DD-PBE0 on HSE06 geometries predicts that the complex formed by a substitutional As impurity at the Si site and a substitutional vanadium impurity at the Si site in 4H-SiC (4H polytype, charge 0, spin 1, on the hexagonal site of Si and the quasi-cubic site of Si, about Cs symmetry, nucleus: As with 4 C at 1.89 to 1.94 Å, part of the defect, 3.17 Å from the atom with the most spin) has a ⁷⁵As nuclear quadrupole coupling constant of -29.0 MHz and a spin-up minus spin-down electron count in the atom's Voronoi cell of 0.015 electrons.

HISS predicts that Ge on Si's site next to Pt on Si's site in diamond cubic Si [Fd-3m] (net spin 0 μB at charge 0 and 1 μB at charge -1) (remark: the spin is unsure; the pair isn't bound at some charges; such values missed their lab check) has a Franck–Condon shift dFC in charge state 0, from the geometry of charge state -1 of 0.15 eV, a Huang–Rhys factor in charge state 0, starting from the geometry of charge state -1 of 10, a 1D effective phonon energy ħΩ, charge 0, 0/-1 CCD of 15 meV, a Franck–Condon shift dFC in charge state -1, from the geometry of charge state 0 of 0.15 eV, a Huang–Rhys factor in charge state -1, starting from the geometry of charge state 0 of 13 and a 1D effective phonon energy ħΩ, charge -1, 0/-1 CCD of 12 meV.

r²SCAN gives an O atom (bonded to 2 Ga and 1 Zn; 2.68 Å from the defect) at an O vacancy (charge 0; the missing O was bonded to 2 Ga and 1 Zn; nearest metals Ga at 1.2 Å, Ga at 1.6 Å, Zn at 2.1 Å, Zn at 2.8 Å and Ga at 3.2 Å) in amorphous Ga-Zn mixed oxide with a molar Ga-to-Zn ratio of 1:1 (remark: not checked against measurements; a learned potential made the glass; with the core hole its sign may differ) a ΔEB(O 1s, initial state) with respect to the pristine-film O average of -0.03 eV and an O 1s binding energy shift without final-state effects, relative to the same atom in the absence of the defect of 0.07 eV.

r²SCAN predicts that an O atom (bonded to 3 In; 2.81 Å from the defect) at an O vacancy holding one H (charge +1; as H on metal; the missing O was bonded to 4 In; nearest metals In at 2.1 Å, In at 2.1 Å, In at 2.4 Å, In at 2.5 Å and In at 3.5 Å) in amorphous In2O3 (remark: not checked against measurements; a learned potential made the glass; without the cell's charged background, about 0.2 eV higher per unit of positive charge; with the core hole its sign may differ) has a ΔEB(O 1s, initial state) with respect to the pristine-film O average of 0.06 eV and an O 1s binding energy shift without final-state effects, relative to the same atom in the absence of the defect of 0.18 eV.